First-principles data

At the r²SCAN level, NbFePbSrO₆ in #216 (remark: not the ground state; doubtful: two programs disagree under PBEsol) shows a maximum local spin moment of 4.071 μ_B and an energy of mixing ΔE_mix (reference states: Sr₂FeNbO₆ and Pb₂FeNbO₆, both in space group Fm-3m) of -0.674 meV per atom. At the GGA-PBEsol level, Ba₄Se₃Te in #139 shows a Debye temperature derived from elastic moduli of 202.2 K. At the rVV10 level, ZnAsSe2S in P-1 (on the lattice of ZnPSe2S) shows a calculated band gap Eg of 0.70 eV. At the MS-B86bl level, SnNiAu₂ in #123 shows an average DOS within approximately ±0.2 eV of the Fermi level of 0.615 states/eV per atom and an average electron speed at the Fermi level of 5.298 10⁵ m/s. At the SevenNet-l3i5 (machine-learned potential) level, Li₂NaN₉ in #12 shows a S-wave velocity of the polycrystalline material of 2.332 km/s and a Debye temperature derived from elastic moduli of 336.3 K. At the HISS level, Cd₄S₃Se in #139 (uniaxially strained by -1% along [100]) shows a V/N of 20.6 Å3/atom. According to HSE03+SOC, GaAgAu₂ in #139 has a calculated band gap Eg of 0.00 eV. According to r²SCAN, WMnBaO₆ in #149 (uniaxially strained by +2% along [11-20]) has a V/N of 14.5 Å3/atom. According to GGA-PBEsol, CdPb₃S₂Se₂ in #160 (uniaxially strained by -3% along [11-20]) has a V/N of 25.2 Å3/atom. According to r²SCAN+D3(BJ), Zn₃MgHg₂S₆ in #8 (applied [001]–[010] shear of +6.75%) has an energy relative to the unstrained structure of 6.699 meV per atom and a shear stress τ of 1.468 GPa. According to GGA-PBEsol, TaGaSrS₅ in #15 has a V/N of 22.7 Å3/atom. According to WC, AgTcF₆ in #148 (remark: without LO-TO splitting) has a highest-frequency Γ mode without LO–TO splitting of 623 cm⁻¹.